| formula | system | functional | closest H···Ru contact, H of the molecule to Ru of the surface [Å] | h(Ru) of the precursor above the uppermost heavy atom of the unperturbed layer [Å] | adsorbate net charge from Bader analysis [e] |
|---|---|---|---|---|---|
| clean Ru(0001) | bis(ethylcyclopentadienyl)ruthenium adsorbed on a full inhibitor layer of thiophene (bound by thiophene → C4H4S*; 2.5 per nm²), supercell area of 1.57 nm² | r2SCAN+rVV10 | 2.56 | 2.9 | -0.01 |